First-principles data

compound	symmetry	case	method	optical absorption threshold at 10 per micron [eV]	reflectance at 589 nm [%]	n at 589 nm	k (589 nm)	n at 193 nm	k (193 nm)
trigonal CsKSF6	P312, trigonal	on the lattice of CsKSeF6	PBEsol	4.034	6.136	1.659	0.000	1.923	0.382